{"formula": "NdGa2 (10-11)/LiO (10-10) stack", "xc": "r2SCAN+rVV10", "remark": "this method failed a lab check: work of separation", "work of separation [J/m²]": 3.07}
{"formula": "GaAs/InxGa1−xP (x = 0.25) heterostructure (substrate: GaAs0.8P0.2(001))", "xc": "HSE06 + SOC", "electron barrier from the first layer into the second [eV]": 0.229, "hole barrier from the first layer into the second [eV]": 0.454, "computed first layer's gap [eV]": 1.35, "computed second layer's gap [eV]": 2.03}
{"formula": "Fm-3m Pt(111) on P21/m HfS3(001)", "xc": "r2SCAN+rVV10", "remark": "this method failed a lab check: work of separation", "work of separation [J/m²]": 1.08}
{"formula": "PtCoO2 (0001)/PrSF (001) stack", "xc": "r2SCAN+rVV10", "shortest distance across [Å]": 2.26, "interface dipole [eV]": 0.421}